Computed values

| Crystal | Space group | Functional | Result |
|---|---|---|---|
| Sc2O3 | R-3 | r²SCAN | distance between the nearest scandium and oxygen atoms 2.04 angstrom |
| Rb2CaBe2S4 | C2/m | r²SCAN | distance between the nearest beryllium and sulfur atoms 2.05 angstrom; distance between the nearest calcium and sulfur atoms 2.75 angstrom; distance between the nearest rubidium and sulfur atoms 3.28 angstrom |
| Fe2Ni | Cmcm | r²SCAN | distance between the nearest iron and nickel atoms 2.44 angstrom |
| MnFeO3 | Ibca | r2SCAN+U | distance between the nearest manganese and oxygen atoms 1.87 angstrom; distance between the nearest iron and oxygen atoms 1.95 angstrom |
| DyMoC2 | Pnma | r²SCAN | distance between the nearest molybdenum and carbon atoms 2.02 angstrom; distance between the nearest dysprosium and carbon atoms 2.45 angstrom |
| HfZrTi | P63/mmc | r²SCAN | distance between the nearest zirconium and titanium atoms 2.81 angstrom; smallest hafnium–hafnium separation d_min 3.05 angstrom |
| Pb2CdOsO6 | P21/c | r²SCAN | distance between the nearest osmium and oxygen atoms 1.93 angstrom; distance between the nearest cadmium and oxygen atoms 2.29 angstrom; distance between the nearest lead and oxygen atoms 2.42 angstrom |
| Sc3GeTe2 | C2/c | r²SCAN | distance between the nearest scandium and germanium atoms 2.72 angstrom; distance between the nearest scandium and tellurium atoms 2.90 angstrom |